Calculated properties

monoclinic (P21/c) HfO2 with Tm on 6.25% of the cation sites and compensating vacancies on 1.56% of the O sites, stress-free, one quasi-random Hf30Tm2O63 cell by r2SCAN+rVV10 (remark: not checked against measurements) -> direction-averaged optical permittivity 4.52
short-circuited Pd(111)/HfO2(111)/Pd(111) capacitor with the film in the ferroelectric Pca2_1 phase, 6 cation layers, mismatch taken up by straining the fcc Pd, abrupt interfaces, no domain walls, P = 0 taken at cubic fluorite by PBEsol with a finer k-mesh on r2SCAN+rVV10 geometries (remark: the same calculation in r2SCAN+rVV10 missed its lab check; includes any change in the interface's bonding) -> n-type SBH difference between polarization states (away from minus toward the electrode) 0.15 eV
bare Pd(111), C atom (bonded to 3 H and C) of intact adsorbed EtSH, coverage 0.95 per nm² by PBEsol ΔSCF on r2SCAN+rVV10 geometries (remark: not checked against measurements) -> core-level C 1s binding-energy shift (relative to C bonded to 3 H and C in gaseous EtSH, after adding the adsorbate-free surface's work function) -0.92 eV
W (space group Im-3m), randomly placed Zr atoms on W sites, 6.0 per 100 lattice sites, atoms at rest, averaged over directions by LDA + Kubo-Greenwood on PBEsol geometries (remark: the extrapolation to zero broadening is over 20% unsure; spin-orbit coupling, which is left out, would probably raise it) -> residual (zero-temperature) resistivity 8.0 μΩ·cm, specific residual resistivity of the defects ρ0/c 1.3 μΩ cm per % of sites
magnesia, defect pair of a Na-for-Mg substitution and a N-for-O substitution, charge -1, spin 1/2, about C4v symmetry, nucleus: O with 5 Mg at 2.00 to 2.09 Å and 1 Na at 2.22 Å, 3.11 Å from the atom with the most spin, mean of 4 alike by DD-PBE0 on HSE06 geometries -> ¹⁷O hyperfine coupling (Axx + Ayy + Azz)/3 -2.96 MHz, uniaxial hyperfine constant b of the oxygen-17 nucleus (A∥ = a + 2b) -1.88 MHz, ¹⁷O quadrupole coupling constant 1.27 MHz, local spin population from Voronoi analysis 0.009 electrons
product complex of the gas-phase protolysis Rh(Me-amd)(CO)2 + PH3 → Rh(PH2)(CO)2 + HMe-amd, singlet; HMe-amd: N,N'-dimethylacetamidine, Me-amd: N,N'-dimethylacetamidinate by ωB97M-V//ωB97X-D3(BJ) (remark: not checked against measurements) -> H(298 K) − ΣH(free reactants, 298 K) -73.5 kJ/mol
(2×1)-reconstructed Si0.5Ge0.5(100) surface with each dimer atom terminated by one chlorine atom, etch step (*Ge)(*Si)(*SiCl)GeCl + H(g) → (*Ge)(*SiCl)GeHCl + *Si• (H• breaking the Ge-Si back bond, from the Ge side), at a site with one Ge that starts bonded to Cl at 2.16, Si at 2.41, Si at 2.47 and Ge at 2.44 Å, whose 2.41 Å bond breaks, 1.22 nm² cell by r2SCAN+rVV10 (remark: its k-points omit Γ, so the gap may be too wide; one random arrangement of the alloy) -> slab HOMO energy vs. vacuum before the reaction step -6.30 eV, position of the slab's lowest empty level prior to reaction, with the vacuum level set to zero -4.82 eV
Zr(OSiH3)2(OH)-OSiH3 + OH⁻ reaction in water (Zr–O bond breaking, Zr silicate cluster model), 3 extra explicit H2O, [etchant] = 1 M, hydrolysis pathway by LC-ωPBE-D3(BJ)/SMD//B3LYP-D4 (remark: this method missed its lab check; the vibrations don't confirm a saddle; the metal has fewer neighbors than in many solids, so may react far more easily than its film; the metal may hold too few waters; ωB97M-V's barriers on metals are below measured ones; forms with a further bridge, which can be much lower, were left out) -> activation free energy at 25 °C (largest rise from the reactants or any earlier minimum) 50.7 kJ/mol, log10(k_Eyring/s⁻¹) per bond at 25 °C with 1 mol/L etchant 3.9
ruthenium metal (space group P6_3/mmc, hexagonal), random substitution of ruthenium by antimony, 3.1 defects per 100 lattice sites by PBEsol -> mass density 12.6 g/cm³, (V − V_perfect)/V_perfect at equal number of lattice sites (uncertainty ≥ 0.5 pp) 1.4 %
otherwise adsorbate-free Ge(001)-(2×1), reaction CH3* + H* → CH4(g) (recombinative desorption) at the two atoms of one dimer (Ge-CH3 and Sn-H), 2.56 nm² supercell by rev-vdW-DF2//r2SCAN+rVV10 (remark: not checked against measurements; the surface rearranged as it relaxed) -> reaction energy to the separated products 0.15 eV, pre-desorption reaction energy (to adsorbed products) 0.00 eV, E_des (product) 0.15 eV
diamond cubic Si (space group Fd-3m), N on Si's site next to Se on Si's site, charge 0, spin 1/2, about C3v symmetry, nucleus: Si with 4 Si at 2.35 to 2.41 Å, 5.91 Å from the atom with the most spin, mean of 6 alike by PBEsol on HSE06 geometries (remark: the cell is far too small for this state; sensitive to the k-mesh; the isotropic part lacks core polarization) -> A_iso(²⁹Si) -13.5 MHz, axial spin-dipolar term b of the ²⁹Si A-tensor (A∥ = a_iso + 2b) -0.47 MHz
a-InGaZnO (In:Ga:Zn = 4:1:1), O atom (bonded to 2 In and 1 Ga; 2.48 Å from the defect) at an O vacancy (charge +2; the missing O was bonded to 2 In and 1 Ga; nearest metals Ga at 2.2 Å, In at 2.3 Å, In at 2.4 Å, Zn at 3.0 Å and In at 3.0 Å) by r2SCAN (remark: such values missed their lab check; a learned potential made the glass; includes a lasting rearrangement of the glass) -> oxygen-17 quadrupolar coupling C_Q 4.95 MHz, asymmetry parameter η of the electric field gradient tensor 0.39